Bis(ethylcyclopentadienyl)ruthenium adsorbed on a full inhibitor layer of butanal (bound by butanal → C4H8O*; 0.9 per nm²) on a-Si3N4 with 4.3 NH2/nm² and 4.3 NH/nm² (1.16 nm² surface unit cell, gas-phase pressure of 10 Pa) was studied in transition-state theory on r²SCAN+rVV10 (remark: not checked against measurements; one patch of a glass that a learned potential made; the slab has a lower form; with estimated vibrations), where its log₁₀ of the equilibrium fractional surface coverage of the undissociated molecule at 250 °C, reactions excluded equals -4.9.